BaMgAsCl (P4/nmm); RPBE; electronic density of states near the Fermi level (within about 0.2 eV) 0.150 states/eV per atom
Ge2SbGaTe5 (P3m1), (0001) biaxial strain, ε = -4.5%; LDA (remark: doubtful); electronic density of states near the Fermi level (within about 0.2 eV) 0.380 states/eV per atom
MoReSTe3 (P3m1); LDA; electronic density of states near the Fermi level (within about 0.2 eV) 0.516 states/eV per atom
Mg2Au3Zn (R-3m); r2SCAN; electronic density of states near the Fermi level (within about 0.2 eV) 0.335 states/eV per atom
Y3ScHg4 (Im-3m); r²SCAN+SOC; electronic density of states near the Fermi level (within about 0.2 eV) 0.775 states/eV per atom
ordered PtS0.5Se1.5 (P3m1); LDA (remark: doubtful); electronic density of states near the Fermi level (within about 0.2 eV) 0.208 states/eV per atom
Na6GeO (P-6m2); PW91; electronic density of states near the Fermi level (within about 0.2 eV) 0.333 states/eV per atom
TaWMo2P4 (Pmm2); LDA+SOC; electronic density of states near the Fermi level (within about 0.2 eV) 0.387 states/eV per atom
Nb2MoSi6 (C222); TPSS; electronic density of states near the Fermi level (within about 0.2 eV) 0.324 states/eV per atom
fluorite-type PtGa2; r2SCAN; electronic density of states near the Fermi level (within about 0.2 eV) 0.373 states/eV per atom; average vF 10.95 10⁵ m/s
WMoAgAl5 (P4/mmm), (100) biaxial strain, ε = +3.6%; optB88-vdW; electronic density of states near the Fermi level (within about 0.2 eV) 0.249 states/eV per atom; E(ε) − E(0) 23.50 meV atom⁻¹; average in-plane normal stress (+ tensile, − compressive) 6.203 GPa
RhPtAl2 (P4/mmm); PBE; electronic density of states near the Fermi level (within about 0.2 eV) 0.402 states/eV per atom; average vF 6.106 10⁵ m/s
WNiCuAl (P4mm); WC; electronic density of states near the Fermi level (within about 0.2 eV) 0.531 states/eV per atom; average vF 4.365 10⁵ m/s
delta-WN (P-6m2); PBEsol; electronic density of states near the Fermi level (within about 0.2 eV) 0.503 states/eV per atom; average vF 7.194 10⁵ m/s
CsCl-type YZn; WC; electronic density of states near the Fermi level (within about 0.2 eV) 1.160 states/eV per atom; average vF 2.860 10⁵ m/s
In3O4I (P4/mmm); PBEsol (remark: doubtful); electronic density of states near the Fermi level (within about 0.2 eV) 0.029 states/eV per atom
CdCrO2 (P21/m); rSCAN; electronic density of states near the Fermi level (within about 0.2 eV) 0.242 states/eV per atom; electron spin polarization in an energy window around EF 65.16 %; largest single-site spin moment (m_max) 3.323 μB
VFeN2 (P-4m2), -1% axial strain in the [100] direction; r2SCAN; electronic density of states near the Fermi level (within about 0.2 eV) 0.704 states/eV per atom; average vF 2.436 10⁵ m/s; electron spin polarization in an energy window around EF -30.91 %; largest single-site spin moment (m_max) 2.448 μB
ordered Zr0.5Ti0.5Se2 (R-3m); PBE; electronic density of states near the Fermi level (within about 0.2 eV) 0.517 states/eV per atom
IrCo2 (P-3m1); PBE (remark: not the ground state); electronic density of states near the Fermi level (within about 0.2 eV) 1.294 states/eV per atom; average vF 3.204 10⁵ m/s; electron spin polarization in an energy window around EF -17.03 %; largest single-site spin moment (m_max) 1.670 μB
VWN2 (P-6m2); PBE; electronic density of states near the Fermi level (within about 0.2 eV) 0.492 states/eV per atom; average vF 4.311 10⁵ m/s
Li3Sb (P4/mmm); LDA; electronic density of states near the Fermi level (within about 0.2 eV) 0.440 states/eV per atom; average vF 5.760 10⁵ m/s
NaAu2Ag2P4 (P-3m1); RPBE; electronic density of states near the Fermi level (within about 0.2 eV) 0.399 states/eV per atom
Ag3Cu3AlSn (Pm), +3.6% biaxial (001) strain at constant perpendicular cell length; PBE+D3(BJ); electronic density of states near the Fermi level (within about 0.2 eV) 0.287 states/eV per atom